Simulation summary

At the N12 level, ordered In0.5Al0.5Sb (P3m1, No. 156) (biaxial ε_∥ = -2.25%, (0001) plane) shows an energy difference ΔE with respect to the unstrained lattice of 11.11 meV/atom and an average in-plane stress (tensile positive) of -2.562 GPa.

According to HSE06, In2O4Sr (Fd-3m, No. 227) has a calculated VBM–CBM gap of 3.31 eV. As measured, In2O4Sr (tunnel structure, Pnma) has a band gap of 3.6 eV.

According to r2SCAN, PbSiSn (Imm2, No. 44) has a volumetric mass density of 6.234 g/cc, a mean nearest-neighbour distance of 2.677 Å, a lattice parameter a of 4.354 Å, a length of lattice vector b of 4.471 Å, a c lattice constant of 19.37 Å and a mean Pb-site bond distance (CN = 4) of 2.824 Å.

At the r2SCAN+D3(BJ) level, Hf2S6Sn (C2/m, No. 12) shows a V/N of 22.8 Å3/atom.

At the r2SCAN level, B7P2As3Sb2 (R3m) (+1.2% biaxial strain in the (11-20) plane) shows an energy difference ΔE with respect to the unstrained lattice of 4.360 meV/atom and an average in-plane stress (tensile positive) of 3.972 GPa.

According to PET-OMat-S (machine-learned potential), Sr2BaCaMg2P2As2 (Cm) has a compression modulus of 40 GPa.

At the PBEsol level, NbRu2 (I4/mmm, No. 139) shows a lowest zone-center optical phonon frequency (negative if imaginary) of 74.56 1/cm.

At the PET-OMAD-S (machine-learned potential) level, alpha-quartz SiO2 (P3221) shows a compression modulus of 34 GPa. Measurements on it find a bulk modulus of 38 GPa (quartz, 300 K).

According to PET-OMat-S (machine-learned potential), YPdRhGe2 (I-4m2) has an elastic constant C44 of 50.78 GPa, a ν_VRH of 0.339, a longitudinal wave speed c_L in a polycrystal of 4.663 km s⁻¹, a S-wave velocity of the polycrystalline material of 2.303 km s⁻¹ and an elastic-constant Debye temperature T_D of 293.4 K.

At the r2SCAN level, AlIn4N2P3 (Cm, No. 8) shows an E_mix (ref. In4AlP5 and In4AlN5, both Imm2) of 112.5 meV/atom.

According to PBEsol, MgGeAs2 (I-42d) (at 3 GPa) has a V/N of 23.4 Å3/atom.

At the PBEsol level, NaMgAuF6 (P312) (remark: doubtful: the cells may be in different spin or electronic states, so their differences needn't come from the stated change; without LO-TO splitting) shows a maximum zone-center phonon frequency (no LO-TO splitting) of 437 1/cm.

According to MACE-MPA-0 (machine-learned potential), Ag2GeHgTe4 (I-4, No. 82) has an elastic constant C44 of 16.15 GPa, a ν_VRH of 0.349, a longitudinal wave speed c_L in a polycrystal of 2.789 km s⁻¹, a S-wave velocity of the polycrystalline material of 1.344 km s⁻¹ and an elastic-constant Debye temperature T_D of 139.3 K.

According to PBEsol, BaRh2GaAs (I4mm) (+1% biaxial strain in the (100) plane) has a near-Fermi-level density of states (DOS, window half-width ≈ 0.2 eV) of 0.298 states/eV per atom, an energy difference ΔE with respect to the unstrained lattice of 1.479 meV/atom and an average in-plane stress (tensile positive) of 1.164 GPa.

At the r2SCAN level, GaIn2N6Sc3 (P3m1, No. 156) shows a formation enthalpy of -1.05 eV/atom.

At the HISS level, ordered Al0.5In0.5GaNAs (Pm, No. 6) shows an E_mix (ref. InGaNAs and AlGaNAs, both Pmc21) of 27.93 meV/atom.